First-principles data

Crystal; Symmetry; Case; Functional; Remark; Result
C10H10Cl2HgN6O2; P-1, triclinic; at 6 GPa; DFT (LDA); -; mean electron mass 3.89 m_e
S3V; P-1, triclinic; -; r2SCAN+D3(BJ); -; "lattice constant a 3.334 Å; lattice constant b 4.845 Å; lattice constant c 8.814 Å; density 3.461 g/cm³; mean distance to the nearest neighbour 2.195 Å"
CaFeSb2; P4/nmm, tetragonal; at 3 GPa; DFT (LDA); doubtful; magnetocrystalline anisotropy (positive for an easy axis) -0.039 meV/atom
PTa2; I4/mcm, tetragonal; -; PET-MAD-S 1.6 (machine-learned potential); -; "elastic constant C44 97.14 GPa; Poisson's ratio (Hill average) 0.278; longitudinal speed of sound in a polycrystal 4.816 km/s; transverse speed of sound in a polycrystal 2.669 km/s; elastic Debye temperature 356.8 K"